DFT results

crystal & space group & method & net magnetic moment [μB per atom] \\
\hline
MnI3O9 & P21 & r²SCAN & 0.31 \\